Within r²SCAN+rVV10, the etch step (*N)2SiF2 + HCl(g) → (*N)SiClF2 + *NH (HCl breaking the Si-N back bond; once the site has reacted with 1 HF) on amorphous Si3N4 with 4.3 NH2 and 4.3 NH per nm² (at the Si that starts bonded to F at 1.59, F at 1.61, N at 1.73 and N at 1.75 Å, whose 1.73 Å bond breaks, 1.16 nm² cell) (remark: one patch of a glass that a learned potential made; one site of one small amorphous model; the surface is metastable, as it has a lower form) is found to have a Hirshfeld charge of the reacting N atom (at the transition state) of -0.25 e, a Hirshfeld charge of the reacting Cl atom (at the transition state) of -0.18 e and a Hirshfeld charge of the reacting H atom (at the transition state) of 0.07 e.